First-principles data

We ran DD-PBE0 on HSE06 geometries on the Ga_Al-Mg_Al complex in α-aluminum(III) oxide (charge +2, spin 3/2, about C1 symmetry, nucleus: Al with 6 O at 1.83 to 2.00 Å, 2.0 Å from the atom with the most spin) (remark: the isotropic part lacks core polarization) and found that its ²⁷Al Fermi contact coupling A_iso is -13.7 MHz and its axial part b of the aluminum-27 hyperfine interaction (A∥ = A_iso + 2b) is -0.05 MHz.